Calculated properties

1. P2Pd15 (11-26) surface (R-3): r²SCAN+rVV10 E_surf 1.85 J m⁻²
2. PtInSn (F-43m): r²SCAN magnetization M 0.00 μB per atom
3. Bi16HfO40S7 (P1): HSE06 calculated E_g (direct) 3.55 eV, calculated band gap including spin-orbit coupling 2.84 eV, crystal density 7.48 g/cc, energy above the convex hull of competing phases 101 meV atom⁻¹
4. YNiAl3 (Pnma): r²SCAN crystal density 4.38 g/cc, energy above the convex hull of competing phases -3 meV atom⁻¹, crystal binding energy relative to isolated atoms 4.54 eV per atom, N(E_F) 0.37 per eV per atom
5. thallium antimony ditelluride (R-3m): r²SCAN lowest E_f (antisite pair) 0.88 eV
6. Cd3MgTe4 (P-43m), Fe at an interstitial site (Fe_i): the study of a defect in HSE06 (with r²SCAN+rVV10's lattice and size correction) deepest defect level from the nearest band edge (HSE06) 0.96 eV
7. DyAl2Si2 (P-3m1): r²SCAN formation energy from the elements -0.42 eV per atom
8. CuGaHg2Se4 (102) surface (I-42m): r²SCAN+rVV10 E_surf 0.43 J m⁻²
9. IrPS (P213), (511) surface: r²SCAN (remark: may be polar) E_surf 2.02 J m⁻²
10. O24Pb7ZnZr8 (P1): B3LYP calculated band gap E_g 4.68 eV
11. InO32Ti15 (P-4m2): r²SCANh calculated band gap E_g 0.00 eV
12. β-dialuminum tritelluride: r²SCAN+rVV10 layer exfoliation energy 13.8 meV/Å^2
13. DyHf4N6 (Cmcm): r²SCAN shear modulus 141 GPa, Young's modulus of elasticity 352 GPa
14. BiNbO6Ti (110) surface (Pna2_1), against: TiO2: band alignment (HSE06, as a correction to r²SCAN+rVV10) (remark: about 0.7 eV less on a face of like energy) HSE06 electron injection barrier from rutile TiO2 at the most stable facet 2.30 eV
15. GaO6TaTi (P4_2nm), neutral O vacancy (V_O): r²SCAN (remark: unsure) change in total supercell magnetisation on introducing a vacancy 0.00 μB
16. AgP2 (P21/c): HSE06 calculated band gap E_g 1.24 eV
17. Al2C3Nb5 (R-3m): r²SCAN B_0 201 GPa
18. cadmium polonide (F-43m): r²SCAN+rVV10 crystal density 7.08 g/cc, energy above the convex hull of competing phases -179 meV atom⁻¹, crystal binding energy relative to isolated atoms 2.19 eV per atom; vs measured: density 7.2 g/cm³ (sphalerite)
19. Mo13O33 (20-1) surface (C2): r²SCAN work function φ 5.28 eV
20. stannite-type copper magnesium tin sulfide (001) surface: r²SCAN E_surf 0.36 J m⁻²
21. Cu3FeS4 (P3m1): HSE06 calculated band gap E_g 0.00 eV
22. W7Mo (R-3m): PBEsol shear modulus 150 GPa, Young's modulus of elasticity 390 GPa
23. B2 RhSc (111) surface: r²SCAN+rVV10 work function φ 3.71 eV
24. CsCdAuS2 (Cmme), (010) surface: r²SCAN valence band maximum below the vacuum level 2.92 eV
25. BaTe2 (I4/mcm): HSE06 with spin-orbit coupling where it matters, at 300 K valence-band DOS effective mass m_d* from HSE06 0.51 m_e
26. aluminum fluoride oxide (Pnma): HSE06 calculated band gap E_g 7.41 eV
27. AlAsSeZn (R3m): r²SCAN+rVV10 crystal density 4.53 g/cc, energy above the convex hull of competing phases 1 meV atom⁻¹, crystal binding energy relative to isolated atoms 3.51 eV per atom
28. GeSc2Se4 (111) surface (Fd-3m): r²SCAN+rVV10 valence band maximum below the vacuum level 4.38 eV
29. Eu4H9 (110) surface (I4/mmm): r²SCAN E_surf 0.73 J m⁻²
30. AgCuHgSnTe4 (I-4), start: HSE06: G0W0 from HSE06 min. E_g^dir (G0W0, HSE06 start) 0.21 eV, difference between the lowest direct and fundamental band gaps (E_dir − E_g) from G₀W₀ on top of HSE06 0.00 eV
31. ErGe7Rh3 (R-3c): r²SCAN (remark: 4f moments left out) magnetization M 0.00 μB per atom
32. GeNiSb (001) surface (Pbca), no spin: r²SCAN+rVV10 work function φ 4.83 eV